First-principles data

[r²SCAN+rVV10] PaUO5 (Pmma, #51): V_avg (vs. Li, lower cutoff 0.05 V) = 0.43 V, gravimetric Li capacity (0.05 V lower cut-off) = 488 mAh/g, ΔV/V (Li half-cell, discharged to 0.05 V) = 45 %
[r2SCAN] GdVO4 (I41/amd), metal: Li, role: anode: V_avg (vs. Li, lower cutoff 0.05 V) = 0.93 V, gravimetric Li capacity (0.05 V lower cut-off) = 492 mAh/g, ΔV/V (Li half-cell, discharged to 0.05 V) = 36 %
[r²SCAN+rVV10] UO2(SeO3) (P21/m, #11): V_avg (vs. Li, lower cutoff 0.05 V) = 1.56 V, gravimetric Li capacity (0.05 V lower cut-off) = 810 mAh/g, ΔV/V (Li half-cell, discharged to 0.05 V) = 84 %
[r2SCAN] NbO (Pm-3m, #221): V_avg (vs. Li, lower cutoff 0.05 V) = 0.75 V, gravimetric Li capacity (0.05 V lower cut-off) = 492 mAh/g, ΔV/V (Li half-cell, discharged to 0.05 V) = 67 %